| crystal | symmetry | case | method | remark | result |
|---|---|---|---|---|---|
| GaN, layered hexagonal, buckling suppressed by constraint, La dopant on 16.7% of cation sites | - | epitaxially strained to the (0001) plane of the wurtzite phase at -1% biaxial strain, single Ga₄₀La₈N₄₈ SQS | DFT (r2SCAN) | the same calculation in HSE06 missed its lab check | calculated energy band gap (counting any defect levels) 1.36 eV |
| bare TiN(100) surface | - | reaction [C4H10O3P]* + Ru(tmm)(CO)3 → [C4H10O3P]Ru(tmm)(CO)2* + CO (Ru(tmm)(CO)3 = tricarbonyl(trimethylenemethane)ruthenium) at a full inhibitor layer of butylphosphonic acid (bound by BuPO3H2 → PC4H10O3* + ½ H2; 5.6 per nm²), less one molecule per cell,, A = 1.78 nm², P = 10 Pa | transition-state theory on optB88-vdW//r2SCAN+rVV10 | not checked against measurements; from a constrained structure, not a true saddle; with estimated vibrations | lg(k/s⁻¹) for the reaction starting from the adsorbed state, 250 °C -27.5 |
| ZrO₂ on SiO₂ (both amorphous) | - | O atom (bonded to 2 Si at 1.63 to 1.64 Å with an angle of 129°; 6.1 Å into the amorphous SiO2 from the interface) in a stack | PBEsol ΔSCF on HSE06 geometries | atoms' shifts narrowly missed their lab check; one small model of the interface; includes this model's interface dipole | O 1s binding energy shift relative to the average inside the amorphous ZrO₂ 1.79 eV; O 1s XPS shift (initial-state part, referenced to the average peak position inside the amorphous ZrO₂ film) 0.09 eV; total minus initial-state O 1s core-level shift (both relative to the mean line inside the amorphous ZrO₂) 1.70 eV |
| titanium trialuminide (Al₃Ti) | I4/mmm, #139 | randomly distributed substitutional Al on Ti sites, D0₂₂-type, defect concentration 12% on the titanium sublattice, 3.1 per 100 sites overall | DFT (PBEsol) | - | typical nearest-neighbour Ti–Ti separation 3.82 Å; typical nearest-neighbor distance from Ti to Al 2.70 Å; typical nearest-neighbour Al–Al separation 2.70 Å |
| nickel monosilicide (NiSi) | Pnma, #62 | germanium at the nickel position | LAK + defect scattering theory | not checked against measurements | Tr(Δρ0)/(3c) (c → 0) 20.1 μΩ cm per at.% |
| CH₃(a) → CH₂(a) + H(a) on the Rh(211) facet | - | - | RPBE//rev-vdW-DF2 | not checked against measurements | reaction energy with each species adsorbed separately -0.03 eV |
| HF pathway for Si–O cleavage of the SiO_xN_y model cluster Si(NH₂)₃-OSiH₃ in water | - | plus 3 explicit H2O, etchant conc. 1 M, proceeding associatively | DLPNO-CCSD(T)/CBS//B3LYP-D4 plus ωB97M-V/SMD solvation | this method missed its lab check; the change with temperature is unreliable; probably overstates the barrier, as another protonated group would leave first | log10 of the Eyring rate constant per bond (s⁻¹) at 80 °C and 1 M etchant 0.7 |
| gas-phase reaction ZnH(NiPr2) → ZnH(NHiPr) + propene | - | - | ωB97M(2)//PBE0-D3(BJ) | not checked against measurements | ΔH^‡(298 K), single step 265.6 kJ mol⁻¹ |
| the gas-phase dissociation C2H5⁺ → CH3⁺ + CH2 | - | parent molecule: ethyl radical | ωB97M-V//ωB97X-D3(BJ) | not checked against measurements | dissociation energy (T = 0 K) 6.02 eV |
| the reaction CH3N(C)CH2CHNC* → CH3N(C)CH2CH* + CN* on Al/Co-terminated CoAl(110) | - | - | r2SCAN+rVV10//rev-vdW-DF2 | not checked against measurements; the energy of spin polarization is rev-vdW-DF2's; the program warned about an electronic state; the slab's lower magnetic state isn't used | reaction energy with each species adsorbed separately -0.53 eV |
| amorphous In-Zn-O with In:Zn = 1:1 | - | In atom (bonded to 5 O; to 6 O without the defect; 2.38 Å from the defect) at an O vacancy holding one H (charge +1; as H on metal; the missing O was bonded to 4 In; nearest metals In at 2.1 Å, In at 2.1 Å, In at 2.4 Å, In at 2.5 Å and In at 3.6 Å) | HSE06 on r2SCAN geometries | such values missed their lab check, which had only other elements; a learned potential made the glass | ¹¹⁵In quadrupole coupling C_Q (eQV_zz/h) 260 MHz |
| Sc-substituted m-phase HfO₂ (P21/c) with a Sc cation fraction of 6.25% and a compensating O-vacancy fraction of 1.56% | - | in-plane cell vectors of the polar phase's (001) plane scaled by -3% biaxial strain, own orientation of lowest energy, one special quasi-random Hf₃₀Sc₂O₆₃ cell | HSE06 on r2SCAN+rVV10 geometries | not checked against measurements | total energy relative to the ferroelectric orthorhombic (Pca2_1) film -55.1 meV per formula unit |
| monoclinic ZrO2 | P21/c | interstitial Ag | DFT (r2SCAN) | the spin is unsure; a lower state may be missing | number of unpaired spins in charge state +3 0.0; number of unpaired spins in charge state +2 1; number of unpaired spins in charge state +1 0.0; number of unpaired spins in charge state -1 0.0; m_loc(Ag), q = +2, PAW-sphere projection 0.37 Bohr magnetons |
| (213̄0)-oriented 180° domain wall in ZnS with the wurtzite structure | - | IDB* inversion domain boundary, kinks every 2½ unit cells, wall step by motion of these kinks | HSE06 on r2SCAN+rVV10 geometries | not checked against measurements | DW energy 157.2 mJ/m²; activation energy per unit area for moving the entire domain wall one step 83.7 mJ/m² |
| SiHCl₃(a) → SiCl₃(a) + H(a) on the Co(0001) facet | - | - | r2SCAN+rVV10//rev-vdW-DF2 | not checked against measurements | reaction energy with each species adsorbed separately -1.61 eV |
| β-silicon nitride | - | interstitial rhodium atom, spin state with total moment 2 μB for defect charge +1 and 1 μB for defect charge 0 | hybrid DFT (HSE06) | such values missed their lab check | reorganisation energy λ for q = +1, starting at the q = 0 equilibrium geometry 0.84 eV; Huang–Rhys factor in charge state +1, starting from the geometry of charge state 0 13; effective harmonic phonon energy of the q = +1 potential energy curve in the +1/0 configuration coordinate diagram 54 meV; reorganisation energy λ for q = 0, starting at the q = +1 equilibrium geometry 0.81 eV; Huang–Rhys factor in charge state 0, starting from the geometry of charge state +1 13; effective harmonic phonon energy of the q = 0 potential energy curve in the +1/0 configuration coordinate diagram 51 meV |